TPSSh predicts that Si2SeS in P1 (remark: doubtful: it includes the strain energy of another functional's geometry) has an excess enthalpy over a mechanical mixture of Cmc21 SiSe and Cmc21 SiS of 0.362 meV atom⁻¹.